Calculated properties

BLYP gives hexagonal GaP (+1.5% biaxial strain in the (11-20) plane) a total energy per atom referenced to zero strain of 4.608 meV/atom and an average in-plane normal stress (+ tensile, − compressive) of 2.190 GPa.
GGA-PBEsol predicts that ordered Mg0.5Zn0.5S in P-4m2 (+2% biaxial strain in the (001) plane) has a total energy per atom referenced to zero strain of 3.124 meV/atom and an average in-plane normal stress (+ tensile, − compressive) of 1.295 GPa.
GFN1-xTB (tight binding) predicts that GaAl5PAs5 in P3m1 (-2.4% biaxial strain in the (0001) plane) has a total energy per atom referenced to zero strain of 11.97 meV/atom and an average in-plane normal stress (+ tensile, − compressive) of -3.791 GPa.
r²SCAN gives Bi2O2S in Pnnm (+0.5% uniaxial strain along [001]) a total energy per atom referenced to zero strain of 0.189 meV/atom and a σ_uniaxial (tensile > 0) of 0.659 GPa.
r²SCAN gives tetragonal zircon BiVO4 in I41/amd (+4.5% uniaxial strain along [001]) a total energy per atom referenced to zero strain of 16.91 meV/atom and a σ_uniaxial (tensile > 0) of 8.012 GPa.
TM gives SnB2TiS6 in R-3 (+1% biaxial strain in the (0001) plane) a total energy per atom referenced to zero strain of 1.350 meV/atom and an average in-plane normal stress (+ tensile, − compressive) of 1.120 GPa.
GGA-PBEsol predicts that Co3KCs2Se6 in C2/m (-1.2% biaxial strain in the (100) plane) has a total energy per atom referenced to zero strain of 1.831 meV/atom and an average in-plane normal stress (+ tensile, − compressive) of -1.123 GPa.
PET-OMat-S+D3(BJ) (machine-learned potential) predicts that AlP in P4_2/mnm (-1.5% biaxial strain in the (100) plane) has a total energy per atom referenced to zero strain of 1.296 meV/atom and an average in-plane normal stress (+ tensile, − compressive) of -0.714 GPa.
r²SCAN predicts that ordered Cd0.4Zn0.6O in Cm (+2.4% uniaxial strain along [100], other dimensions held) has a total energy per atom referenced to zero strain of 4.857 meV/atom and a σ_uniaxial (tensile > 0) of 4.836 GPa.
GGA-PBEsol gives CaHgO2 in R-3m (+4.5% uniaxial strain along [11-20], other dimensions held) a total energy per atom referenced to zero strain of 9.377 meV/atom and a σ_uniaxial (tensile > 0) of 3.861 GPa.
PET-OMAD-S (machine-learned potential) gives RuNbTa2 in P4/mmm (-1.5% biaxial strain in the (100) plane) a total energy per atom referenced to zero strain of 7.067 meV/atom and an average in-plane normal stress (+ tensile, − compressive) of -4.826 GPa.
MACE-MPA-0 (machine-learned potential) gives rhombohedral FeBiO3 (-1% biaxial strain in the (0001) plane) a total energy per atom referenced to zero strain of 2.381 meV/atom and an average in-plane normal stress (+ tensile, − compressive) of -2.925 GPa.
MACE-MPA-0 (machine-learned potential) predicts that Au2Ti in I4/mmm (+2.4% biaxial strain in the (100) plane) has a total energy per atom referenced to zero strain of 10.56 meV/atom and an average in-plane normal stress (+ tensile, − compressive) of 3.702 GPa.
PET-OMAD-S (machine-learned potential) gives Cd2Zn3S2Se3 in R3m (-1% biaxial strain in the (11-20) plane) a total energy per atom referenced to zero strain of 1.499 meV/atom and an average in-plane normal stress (+ tensile, − compressive) of -1.042 GPa.
LDA gives AlGaTeS in P3m1 (-2.4% biaxial strain in the (0001) plane) a total energy per atom referenced to zero strain of 10.15 meV/atom and an average in-plane normal stress (+ tensile, − compressive) of -2.778 GPa.
r2SCAN+rVV10 predicts that α-Mg2C3 (-3.6% biaxial strain in the (001) plane) has a total energy per atom referenced to zero strain of 20.86 meV/atom and an average in-plane normal stress (+ tensile, − compressive) of -7.191 GPa.
PET-OMAD-S (machine-learned potential) gives wurtzite SiC (+3% shear strain between [1-100] and [0001]) a total energy per atom referenced to zero strain of 4.486 meV/atom and a stress in shear of 4.591 GPa.
r²SCAN gives ordered Sn0.5Ge0.5 in Imm2 (+2.25% shear strain between [010] and [100]) a total energy per atom referenced to zero strain of 1.249 meV/atom and a stress in shear of 0.616 GPa.
GGA-PBEsol gives Pb3Sn3S2Se4 in C2 (+0.5% biaxial strain in the (010) plane) a total energy per atom referenced to zero strain of 0.425 meV/atom and an average in-plane normal stress (+ tensile, − compressive) of 0.512 GPa.
GGA-PBEsol gives BeNa2GeSe3S in P1 (+1.5% biaxial strain in the (001) plane, other dimensions held) a total energy per atom referenced to zero strain of 2.814 meV/atom and an average in-plane normal stress (+ tensile, − compressive) of 1.276 GPa.
PET-MAD-S 1.6 (machine-learned potential) gives ordered PbGe0.25Sn0.75 in Amm2 (-0.8% biaxial strain in the (010) plane) a total energy per atom referenced to zero strain of 0.970 meV/atom and an average in-plane normal stress (+ tensile, − compressive) of -0.539 GPa.
Tersoff (force field) predicts that ordered Ge0.125Si0.875 in P-4m2 (-3% uniaxial strain along [001]) has a total energy per atom referenced to zero strain of 5.329 meV/atom and a σ_uniaxial (tensile > 0) of -2.735 GPa.
GGA-PBEsol predicts that Hg4CdMgTe6 in P3m1 (+1.5% biaxial strain in the (0001) plane) has a total energy per atom referenced to zero strain of 3.387 meV/atom and an average in-plane normal stress (+ tensile, − compressive) of 1.018 GPa.
WC predicts that ordered Rb2S0.5Se0.5 in P4/mmm (-0.5% biaxial strain in the (001) plane) has a total energy per atom referenced to zero strain of 0.240 meV/atom and an average in-plane normal stress (+ tensile, − compressive) of -0.160 GPa.
r²SCAN gives Sn2SeS3 in R-3m (-1.2% biaxial strain in the (0001) plane) a total energy per atom referenced to zero strain of 2.218 meV/atom and an average in-plane normal stress (+ tensile, − compressive) of -1.234 GPa.
MACE-MPA-0 (machine-learned potential) predicts that CsK2TlCl4 in P2/m (+2.4% biaxial strain in the (001) plane, other dimensions held) has a total energy per atom referenced to zero strain of 4.927 meV/atom and an average in-plane normal stress (+ tensile, − compressive) of 0.854 GPa.
SevenNet-0 (machine-learned potential) predicts that Li3Sb in Fm-3m (+3% biaxial strain in the (001) plane, other dimensions held) has a total energy per atom referenced to zero strain of 6.974 meV/atom and an average in-plane normal stress (+ tensile, − compressive) of 1.898 GPa.
GFN1-xTB (tight binding) predicts that B3 BeTe (+4.5% shear strain between [110] and [001]) has a total energy per atom referenced to zero strain of 10.10 meV/atom and a stress in shear of 3.364 GPa.
SevenNet-0 (machine-learned potential) predicts that BiFe2SbO8 in Immm (+1.6% uniaxial strain along [100]) has a total energy per atom referenced to zero strain of 1.874 meV/atom and a σ_uniaxial (tensile > 0) of 3.077 GPa.
SOGGA gives InGa2AlAs4 in Pmm2 (+2.4% biaxial strain in the (100) plane) a total energy per atom referenced to zero strain of 11.44 meV/atom and an average in-plane normal stress (+ tensile, − compressive) of 3.200 GPa.
BEEF-vdW predicts that CaNb2O6 in C2/m (+1% biaxial strain in the (001) plane) has a total energy per atom referenced to zero strain of 1.625 meV/atom and an average in-plane normal stress (+ tensile, − compressive) of 1.954 GPa.
WC predicts that AlNaAsH in P6_3mc (+2% uniaxial strain along [11-20], other dimensions held) has a total energy per atom referenced to zero strain of 2.031 meV/atom and a σ_uniaxial (tensile > 0) of 1.874 GPa.